{"compound": "amorphous SiO₂ surface with a coverage of 4.1 OH/nm²", "system": "etch step (*O)Si(OH)3 + H2O(g) + NH3(g) → *OH + NH3(g) + Si(OH)4(g) (H2O breaking the last Si-O back bond, with NH3 as the proton's relay; once the site has reacted with 2 H2O), scission of the 1.63 Å bond at the Si with starting Si-O bonds of 1.60, 1.61, 1.63 and 1.64 Å, in-plane cell area 1.45 nm²", "method": "r2SCAN+rVV10", "remark": "this method missed its lab check on barriers; a higher saddle may lie on the way; one patch of a glass that a learned potential made; one site of one small amorphous model; the reference surface relaxed to a lower form; the surface is metastable, as it has a lower form", "activation barrier (from the adsorbed state) [eV]": 1.23, "transition-state energy (relative to the separated reactants) [eV]": -0.31, "reverse barrier (from an intermediate) [eV]": 1.00, "overall barrier (largest rise from any state to a later one, desorption included) [eV]": 2.43}